V_O near the SiO₂/Si₀.₇₅Ge₀.₂₅(001) interface, Si₀.₇₅Ge₀.₂₅ strained to Si (0.1 Å into the amorphous SiO2 from interface 1, total charge 0, reaction: Si-Si + H2 → Si-H + H-Si) was studied in HSE06 (remark: one path at one site in one model; not checked against measurements), where its forward barrier equals 2.14 eV, its reverse barrier equals 2.77 eV and its reaction energy (final less initial state) equals -0.63 eV. Within r²SCAN+rVV10, a Si dangling bond with two C back-bonds and one N back-bond near the nitridated SiO₂/4H-SiC(11-20) interface (0.6 Å into the 4H-SiC from interface 2, total charge 0, reaction: Si• + NH3 → Si-NH2 + H) (remark: one path at one site in one model; the bonds that change differ from those named; not checked against measurements) is found to have a forward barrier of 1.70 eV, a reverse barrier of 0.57 eV and a reaction energy (final less initial state) of 1.14 eV. a regular Si-N bond near the interface of nitrided SiO2 on Si(001) (1.5 Å into the amorphous SiO2 from interface 1, total charge 0, reaction: Si-N + H2O → Si-OH + H-N) was studied in r²SCAN+rVV10 (remark: one path at one site in one model; not checked against measurements), where its forward barrier equals 1.16 eV, its reverse barrier equals 0.95 eV and its reaction energy (final less initial state) equals 0.21 eV. an N vacancy near the interface of Si₃N₄ on polar GaN surfaces (1.4 Å into the GaN from interface 1, the Ga face, (0001), of GaN against Si3N4, total charge +2, reaction: H in the N vacancy → the vacancy + H on a nearby anion) was studied in r2SCAN (remark: one path at one site in one model; not checked against measurements), where its forward barrier equals 2.30 eV, its reverse barrier equals 1.34 eV and its reaction energy (final less initial state) equals 0.96 eV. a near-interface Si dangling bond with one Ge and two Si back-bonds under HfO₂/SiO₂ on Si-strained Si₀.₇₅Ge₀.₂₅(001) (0.4 Å into the Si0.75Ge0.25 from interface 1, the upper (001) face of Si0.75Ge0.25 against SiO2, total charge 0, reaction: Si-H → bare Si + H on a nearby anion) was studied in HISS (remark: one path at one site in one model; the same calculation in HSE06 missed its lab check), where its forward barrier equals 2.87 eV, its reverse barrier equals 0.49 eV and its reaction energy (final less initial state) equals 2.38 eV. Within r²SCAN+rVV10, an O vacancy near the interface of HfO2/SiO2 on Si(110) (1.2 Å into the amorphous SiO2 from interface 1, the upper (110) face of Si against SiO2, total charge 0, reaction: Si-Si + H2 → Si-H + H-Si) (remark: one path at one site in one model; not checked against measurements) is found to have a forward barrier of 1.33 eV, a reverse barrier of 2.54 eV and a reaction energy (final less initial state) of -1.21 eV. Within r2SCAN, oxygen atom at a regular site near the amorphous SiO₂/amorphous InGaZnO₄ interface, structural model 2 (1.8 Å into the amorphous SiO2 from interface 2, total charge +1, reaction: O-H → H on another O, sought towards the channel's middle) (remark: one path at one site in one model; not checked against measurements) is found to have a forward barrier of 0.83 eV, a reverse barrier of 0.05 eV and a reaction energy (final less initial state) of 0.78 eV. a regular Hf-O bond near the interface of amorphous HfO2 on amorphous SiO2 (2.1 Å into the amorphous HfO2 from interface 1, total charge 0, reaction: among the atoms of Hf-O + H2O, a step that breaks Hf-O, Hf-O, Hf-O and O-H and forms Hf-O, Hf-O, Hf-O, Hf-O, Hf-O and O-H) was studied in RPBE (remark: one path at one site in one model; a more direct path may be much lower; not checked against measurements), where its forward barrier equals 2.00 eV and its reverse barrier equals 0.42 eV. Within HSE06, V_O near the interface of Al₂O₃ with cation-terminated In₀.₅Ga₀.₅As(001) (0.1 Å into the In0.5Ga0.5As from interface 1, the upper cation-terminated (001) face of In0.5Ga0.5As against Al2O3, total charge +2, reaction: H in the O vacancy + H on a nearby anion → the vacancy + H2) (remark: one path at one site in one model; not checked against measurements) is found to have a forward barrier of 1.51 eV.